First-principles data

Formula & Space group & Method & Result \\
\hline
Ti$_{2}$VTe$_{4}$ & C2/m, #12 & r2SCAN+rVV10 & density 6.36 g/cc; formation energy ΔE$_{cp}$ relative to the most competing phases -16 meV per atom; E$_{coh}$ per atom 4.36 eV atom⁻¹; density of states at the Fermi level 0.21 per eV per atom \\
HfZr$_{2}$O & Pnna, #52 & r²SCAN & volume 17.8 Å³ per atom \\